[rev-vdW-DF2] the reaction CH3CH2I* → CH2CH2I* + H* on Rh(111) precovered with 6.0 Cl per nm², 1.01 nm² cell (remark: this method missed its lab check on clean surfaces' barriers): E_a from the adsorbed reactant = 1.15 eV, reverse activation energy relative to the separately adsorbed products = 0.54 eV, TS energy shift, covered minus clean surface, gas-referenced = 1.28 eV
[r2SCAN+rVV10//rev-vdW-DF2] Al(C2H5)F(ads) → AlF(ads) + C2H5(ads) on mixed-terminated (Al/Ru) RuAl(110) (remark: the same calculation in rev-vdW-DF2 missed its lab check; the slab's lower magnetic state isn't used): E_a from the adsorbed reactant = 0.10 eV
[RPBE//rev-vdW-DF2] reaction Mo(PhEt)2* → Mo(cyclo[C(CHCH3)CHCHCHCHCH])(PhEt)* + H* on Mo(321) precovered with 9.0 NH per nm², 1.67 nm² cell, PhEt: ethylbenzene (remark: the layer rearranges into a higher form than its reference, and a lower one may exist; the search may have missed a lower arrangement of the layer; the reactant is unbound in this method, so this means little): E_a from the adsorbed reactant = 4.12 eV
[rev-vdW-DF2] CH2C(CH)NCCHN(ads) → CH2C(C)NCCHN(ads) + H(ads) on CoSi2(110) with mixed Co/Si termination (remark: this method missed its lab check): E_a from the adsorbed reactant = 1.51 eV
[r2SCAN+rVV10//rev-vdW-DF2] ligand-loss step Al(dmap)Cl2* → AlCl2* + dmap* on the Al-terminated (100) facet of NiAl, dmap: 1-dimethylamino-2-propoxide (remark: the same calculation in rev-vdW-DF2 missed its lab check; only an estimate, as no saddle converged; further bonds break past the saddle): E_a from the adsorbed reactant = 1.71 eV, E_TS − E(gas-phase reactant) = -1.14 eV
[optB88-vdW//rev-vdW-DF2] the reaction Al(C2H5)(hfac)* → Al(hfac)* + C2H5* on Al/Cu-terminated θ-CuAl2(101), hfac: hexafluoroacetylacetonate (remark: the same calculation in rev-vdW-DF2 missed its lab check): E_a from the adsorbed reactant = 0.88 eV
[r2SCAN+rVV10//rev-vdW-DF2] the reaction cyclo[C(O)CCH2CHCCCH2CH2]* → cyclo[C(O)CCHCHCCCH2CH2]* + H* on Ir(100) (remark: the same calculation in rev-vdW-DF2 missed its lab check): E_a from the adsorbed reactant = 0.66 eV
[r2SCAN+rVV10//rev-vdW-DF2] the reaction MoO2I2* → MoO2I* + I* on Mo/Si-terminated tetragonal MoSi2(110) (remark: the same calculation in rev-vdW-DF2 missed its lab check; it probably has a faster way to split): E_a from the adsorbed reactant = 0.20 eV, E_TS − E(gas-phase reactant) = -4.41 eV
[optB88-vdW//rev-vdW-DF2] breakup of surface-bound SiBrI2 into surface-bound SiI2 and Br fragments on (021)-oriented, Si-terminated C49 TiSi2 (crystal axes chosen so that a < c < b) (remark: the same calculation in rev-vdW-DF2 missed its lab check; the surface itself rearranges; an adsorbate has partly split): E_a from the adsorbed reactant = 0.36 eV
[optB88-vdW//rev-vdW-DF2] reaction AlH2(N(CH3)3)* → AlH2* + N(CH3)3* on Al-terminated D023-ZrAl3(110) (remark: the same calculation in rev-vdW-DF2 missed its lab check): E_a from the adsorbed reactant = 0.60 eV